Calculations on O4SiTi [Cmmm, No. 65] with r2SCAN yield a bulk modulus of 269 GPa. Calculations on FeO16SbTi6 [C2/m, No. 12] with r2SCAN yield a bulk modulus of 226 GPa. With r2SCAN+rVV10, we obtain for AgCuSiTe3 [Cc] a bulk modulus of 55 GPa. With r2SCAN+rVV10, we obtain for ordered Mg0.75Cd0.25Po [Pmn21, No. 31] a bulk modulus of 34 GPa.